DFT results

K₄B₁₀O₁₉H₄ (C2/c, monoclinic), beryllium-on-boron substitution (BeB), 8f position, fractional coordinates 0.04, 0.34, 0.83, synthesis conditions most favouring the defect
functional: r²SCAN with HSE06 band edges
remark: further charges may be stable
E_form (EF at midgap): 0.28 eV

VBiO₄ (Pbcn, orthorhombic), lead-on-bismuth substitution (Pb_Bi)
functional: HSE06
charge-state transition level (+1/-1) referenced to the VBM: 0.89 eV
charge-state transition level (+1/-1) under the CBM: 2.84 eV

Pb₂O₃ (100) surface (P2₁/c, monoclinic), Pb-terminated, with O and O beneath
functional: r2SCAN
outward relaxation of surface Pb atoms relative to the slab center: -0.15 Å

beta-SiC, sulfur-on-carbon substitution (SC)
functional: r²SCAN with HSE06 band edges
remark: further charges may be stable
number of unpaired electrons per defect of charge +2: 0.00
number of unpaired electrons per defect of charge +1: 1